DFT results

tetragonal FePtPdCu in No. 119 by DFT (LDA) → N(E) within ~0.2 eV of EF 0.531 states/eV per atom, Fermi velocity averaged over the Fermi surface 4.525 10⁵ m/s, spin polarization near the Fermi level -36.35 %, maximum local spin moment 2.960 μB, uniaxial magnetocrystalline anisotropy constant Ku (positive for easy axis) -1.613 MJ/m³, element-resolved orbital moment for the most magnetic element 0.110 μB
NiAl3 in Pmmm, -2.4% biaxial strain in the (010) plane by WC → N(E) within ~0.2 eV of EF 0.416 states/eV per atom, Fermi velocity averaged over the Fermi surface 7.179 10⁵ m/s
orthorhombic CuScGaTe4 in No. 16 by DFT-HSE06 → N(E) within ~0.2 eV of EF 0.475 states/eV per atom
rhombohedral Ru5Al2 in No. 166 by DFT-PBEsol → N(E) within ~0.2 eV of EF 0.915 states/eV per atom, spin polarization near the Fermi level -4.23 %, maximum local spin moment 1.067 μB